Simulation summary

Q: What does PBEsol give for niobium trialuminide (Pm-3m, No. 221)?
A: The near-Fermi-level density of states (DOS, window half-width ≈ 0.4 eV) is 0.549 states/eV per atom.

Q: What does MS-PBEl give for InGeS3 (C2/m, No. 12)?
A: The directionally averaged hole effective mass (harmonic mean) is 0.873 m0.

Task: estimate the HSE06 result for substitutional Ni on the Al site (Ni_{Al}) (14-fold site) in LuMn4Al8 (C2/m, No. 12) (1 in every 16 substituted).
Answer: near-Fermi-level density of states (DOS, window half-width ≈ 0.4 eV) 0.380 states/eV per atom

Q: What does LDA (VWN) give for KRuS3 (R-3m, No. 166)?
A: The computed band gap is 0.00 eV.

Q: What does LAK give for HfSn2GeO8 (Cmmm) (remark: doubtful: it includes the strain energy of another functional's geometry)?
A: The E_f is -2.42 eV atom⁻¹.

Q: What does r2SCAN give for the MnFeCoPd (110) surface (P4mm, No. 99) (5.8 Å thin film)?
A: The surface formation energy is 1.82 J/m2.

Task: estimate the r2SCAN+SOC result for substitutional Ag on the Zn site (Ag_{Zn}) in ScPt6Zn (P4/mmm, No. 123) (1 in every 4 substituted) (remark: doubtful: it includes the strain energy of another functional's geometry).
Answer: substitutional energy 1.70 eV

Task: estimate the r2SCAN result for PrRu2P2 (I4/mmm, No. 139).
Answer: near-Fermi-level density of states (DOS, window half-width ≈ 0.2 eV) 0.536 states/eV per atom, spin polarization around the Fermi energy 27.78 % and largest local magnetic moment (spin contribution) 1.994 Bohr magnetons